intermetallic Hf<sub>8</sub>V<sub>3</sub>CrIr<sub>4</sub> [Pm-3m, no. 221] by r2SCAN -> density of states within about 0.4 eV of the Fermi energy 0.540 states/eV per atom, DOS spin polarization near E<sub>F</sub> -67.81 %, largest single-site spin moment (m<sub>max</sub>) 2.037 μB
Zr<sub>3</sub>TaSe<sub>8</sub> (zirconium tantalum selenide) [R-3m, no. 166] by r²SCAN+rVV10 -> density of states within about 0.4 eV of the Fermi energy 0.317 states/eV per atom
intermetallic La<sub>6</sub>Co<sub>2</sub>Pd [P-31m, no. 162], P-31m chemical order, 33% hetero-pairs by AM05 -> density of states within about 0.4 eV of the Fermi energy 1.096 states/eV per atom
intermetallic Nb<sub>2</sub>VMn<sub>3</sub> [P6<sub>3</sub>/mmc, no. 194], 120° spin configuration by WC (remark: doubtful) -> density of states within about 0.4 eV of the Fermi energy 1.473 states/eV per atom, largest single-site spin moment (m<sub>max</sub>) 0.001 μB, relative total energy (ferromagnetic start = 0) 5.007 meV per Mn atom
UIrSi<sub>2</sub> (uranium iridium silicide) [Immm, no. 71] by PBEsol -> density of states within about 0.4 eV of the Fermi energy 1.521 states/eV per atom, DOS spin polarization near E<sub>F</sub> 62.91 %, largest single-site spin moment (m<sub>max</sub>) 1.656 μB
intermetallic TiW<sub>2</sub>Mo<sub>4</sub>Al [R3m, no. 160], ε = +2% along [0001], all other strain components zero by PBEsol -> density of states within about 0.4 eV of the Fermi energy 0.851 states/eV per atom, strain energy 6.453 meV per atom, uniaxial stress (+ tensile, − compressive) 6.977 GPa
Ba<sub>6</sub>Bi<sub>3</sub>N<sub>2</sub> (barium bismuth nitride) [I4/mmm, no. 139], -2% strain applied along the [110] axis by HISS (remark: doubtful: it relaxed to a cell whose proportions differ from the given one's by over 8%) -> density of states within about 0.4 eV of the Fermi energy 0.553 states/eV per atom, strain energy 2.328 meV per atom, uniaxial stress (+ tensile, − compressive) -0.915 GPa
ordered Hf<sub>0.5</sub>Zr<sub>0.5</sub>TiAs [Cmmm, no. 65] by PBEsol -> density of states within about 0.4 eV of the Fermi energy 0.581 states/eV per atom, isotropic shear modulus μ (Hill approximation) 76.58 GPa, VRH Young's modulus 196.7 GPa, Γ-point frequency of the computational cell's topmost phonon branch 356.9 cm⁻¹, total energy with respect to the I4mm-ordered phase 0.092 meV per atom, Poisson's ratio (Hill) 0.284
Ni<sub>2</sub>Rh<sub>2</sub>Al<sub>5</sub>Si<sub>3</sub> (nickel rhodium aluminum silicide) [Fmm2, no. 42] by r2SCAN -> density of states within about 0.4 eV of the Fermi energy 0.373 states/eV per atom
RhNiSi<sub>3</sub>Ge [Pm, no. 6] by r2SCAN (remark: doubtful: the average over energy may be far from the value at the Fermi level itself, and can even change the other way) -> density of states within about 0.4 eV of the Fermi energy 0.222 states/eV per atom
V2Au3Zn [P4/mmm] by r2SCAN -> density of states within about 0.4 eV of the Fermi energy 0.623 states/eV per atom, largest single-site spin moment (m<sub>max</sub>) 2.015 μB
intermetallic Mn<sub>3</sub>Ir<sub>13</sub> [Amm2, no. 38] by LDA (remark: not the ground state) -> density of states within about 0.4 eV of the Fermi energy 1.040 states/eV per atom, DOS spin polarization near E<sub>F</sub> 7.22 %, largest single-site spin moment (m<sub>max</sub>) 2.334 μB